DFT results

formula	space group	system	theory	remark	result
rearranged form of amorphous HfO2 with F, then modified (added HF: 3.3 per nm²)	-	recoil ejection of OH from the surface, kick along the outward normal to the group OH as a whole, which has 3 O-Hf bonds to the surface and whose O lies 3.07 Å below the highest atom, 1.19 nm² cell at 0 K	PBEsol on r2SCAN geometries	not checked against measurements; a learned potential made the glass	frozen-atom removal energy (to take neutral OH far away with every atom frozen) 6.88 eV
zinc-blende cadmium telluride	F-43m	substitutional Na on the Cd site complexed with a H interstitial (Na_{Cd}–H_{i}), charge 0, C3v symmetry, local vibrational mode: the 3rd highest of 4, 2-fold degenerate	PBEsol at r2SCAN's lattice	-	harmonic wavenumber (64-site cell, one k-point) 191 cm-1
O3 on O/Ru(10-15) at an O precoverage of 8.9 atoms/nm²	-	simulation cell of 1.35 nm² in the surface plane	optB88-vdW//rev-vdW-DF2	the same calculation in rev-vdW-DF2 missed its lab check on clean surfaces; an adsorbed state may be short-lived; it may split as it lands; the search may have missed a lower arrangement of the layer	adsorption energy (negative if bound) -2.66 eV; change in adsorption energy from the clean surface (positive if weaker) 1.42 eV
reaction Ti(CH3)Cl3* → Ti(CH2)Cl3* + H* on Al-terminated γ-TiAl(110) precovered with 8.8 CH3 per nm²	-	simulation cell of 1.37 nm² in the surface plane	harmonic transition-state theory on optB88-vdW//rev-vdW-DF2	the same calculation in rev-vdW-DF2 missed its lab check on clean surfaces' barriers; the surface itself rearranges; the layer has a lower arrangement that the search missed; the search may have missed a lower arrangement of the layer; may include a further rebuilding of the surface; the layer is metastable; only an estimate, as no saddle converged; may be too fast, as any rise to the separated fragments isn't counted	log10 of the forward rate constant in s⁻¹ (200 °C) 1.0; log10 of the forward rate constant in s⁻¹ (300 °C) 3.1; log10 of the forward rate constant in s⁻¹ (400 °C) 4.6
Ca-doped antipolar orthorhombic Pbca ZrO2 with 6.25% Ca on the cation sites and 3.12% charge-compensating O vacancies on the O sites	-	Zr30Ca2O62 SQS supercell, one configuration, matched to the polar phase's (111) plane at 0% biaxial strain, own lowest-energy orientation	HSE06 on r2SCAN+rVV10 geometries	not checked against measurements	calculated band gap (counting any defect levels) 5.10 eV
atomic F adsorbed on Si-terminated C54-TiSi2(111) precovered with 13.2 F per nm²	-	1.36 nm² cell	rev-vdW-DF2	the surface itself rearranges; the layer rearranges into a lower form than its reference; the layer has a lower arrangement that the search missed; the search may have missed a lower arrangement of the layer; may include a further rebuilding of the surface; the layer is metastable	net Bader charge on the adsorbate -0.84 e; work function change on adsorption 0.11 eV; highest harmonic wavenumber of the adsorbate 507 cm-1
amorphous In-Ga-Zn-O (In:Ga:Zn = 2:1:3)	-	Zn atom (bonded to 4 O; 2.61 Å from the defect) (the higher in shift of 2 such) at an O vacancy holding two H (charge +2; as one H on metal and a hydroxyl; the missing O was bonded to 3 In and 1 Zn; nearest metals In at 2.0 Å, Zn at 2.3 Å, In at 2.4 Å, In at 2.8 Å and Zn at 2.8 Å)	DFT (r2SCAN)	not checked against measurements; a learned potential made the glass; without the cell's charged background, about 0.2 eV higher per unit of positive charge; with the core hole its sign may differ	initial-state Zn 1s binding-energy shift (relative to its element's mean in the defect-free film) 0.01 eV; initial-state Zn 1s binding-energy shift (relative to the same atom without the defect) 0.15 eV
GaF3(01-12) with one added GaF3 unit	-	ligand transfer F* + Si(CH3)4 → CH3* + SiF(CH3)3, which hands CH3 to the added Ga atom (originally bonded to 6 F), 2.01 nm² cell	RPBE//r2SCAN+rVV10	not checked against measurements; a surface atom is also pulled from its site	reaction energy (from the separated reactants to the adsorbed products, before desorption) -1.39 eV